PBEsol on rescaled r2SCAN geometries predicts that Ar trapped at a vacancy of C in tungsten carbide (space group P6̄m2) (remark: not checked against measurements; the small cell strains the interstitial, raising its energy) has a log10 of the vacancies per host atom needed to trap half of the Ar (100 °C) of -101.4, a log10 of the vacancies per host atom needed to trap half of the Ar (400 °C) of -56.1 and a log10 of the vacancies per host atom needed to trap half of the Ar (800 °C) of -35.1.

RPBE on rescaled r2SCAN geometries gives Ar trapped at a vacancy of Ru in Al₃Ru₂ (space group I4/mmm) (remark: not checked against measurements; the small cell strains the interstitial, raising its energy) a log10 of the vacancies per host atom needed to trap half of the Ar (100 °C) of -67.5, a log10 of the vacancies per host atom needed to trap half of the Ar (400 °C) of -37.8 and a log10 of the vacancies per host atom needed to trap half of the Ar (800 °C) of -24.1.

PBEsol on rescaled r2SCAN geometries predicts that Ar trapped at a vacancy of N in AlTiN₂ (space group I4₁/amd) (remark: not checked against measurements; the small cell strains the interstitial, raising its energy) has a log10 of the vacancies per host atom needed to trap half of the Ar (100 °C) of -75.9, a log10 of the vacancies per host atom needed to trap half of the Ar (400 °C) of -42.1 and a log10 of the vacancies per host atom needed to trap half of the Ar (800 °C) of -26.5.

RPBE on rescaled r2SCAN geometries gives Ar trapped at a vacancy in titanium (space group P6₃/mmc) (remark: not checked against measurements) a log10 of the vacancies per host atom needed to trap half of the Ar (100 °C) of -39.5, a log10 of the vacancies per host atom needed to trap half of the Ar (400 °C) of -22.7 and a log10 of the vacancies per host atom needed to trap half of the Ar (800 °C) of -14.9.